DFT results

According to HSE06, monoclinic Na$_{2}$CrPuSe$_{4}$ in P2/m has a calculated band gap of 0.33 eV.
According to HSE06, rhombohedral Ba$_{3}$Mn$_{2}$PtO$_{9}$ in R$\bar{3}$m has a calculated band gap of 3.13 eV.
According to r2SCAN+rVV10, monoclinic C$_{14}$H$_{20}$N$_{2}$O$_{2}$ in P2$_{1}$ has a calculated band gap of 3.44 eV.
According to r2SCAN+rVV10, triclinic C$_{19}$H$_{21}$NO$_{3}$ in P1 has a calculated band gap of 4.16 eV.
According to HSE06, MnAlO(PO4) in P21/c has a calculated band gap of 4.85 eV.
At the HSE06 level, C5H5N5O2 in P-1 shows a calculated band gap of 2.40 eV.
According to HSE06, monoclinic In(TeO$_{3}$)F in P2$_{1}$/c has a calculated band gap of 4.86 eV.
According to HSE06, NaMgPSO3·9H2O in P21 has a calculated band gap of 5.68 eV.